First-principles data

With BEEF-vdW on rescaled rev-vdW-DF2 geometries, we obtain for an interstitial oxygen impurity just beneath the (10-10) face of ruthenium (the most weakly bound atom of an adsorbed layer of 4.3 O atoms/nm² (3 per cell), with the others left on the surface, most stable site 2.15 to 4.3 Å deep) (remark: the same calculation in rev-vdW-DF2 missed its lab check on pure metals) an energy relative to the O adatom of 3.78 eV. With r²SCAN+rVV10 on rescaled rev-vdW-DF2 geometries, we obtain for interstitial O beneath the Si-terminated C49-TiSi$_2$(021) surface (axes a < c < b, the most weakly bound atom of an adsorbed layer of 9.8 O atoms/nm² (8 per cell), with the others left on the surface, most stable site up to 2.37 Å deep) (remark: the same calculation in rev-vdW-DF2 missed its lab check on pure metals; the real surface would probably be partly covered by its own adatoms; the layer reconstructs the surface, and other reconstructions may be lower; a whole plane shifted sideways, so it may depend on the slab's size; metastable, as a structure with another adatom moved lies over 1 eV lower) an energy relative to the O adatom of 0.58 eV.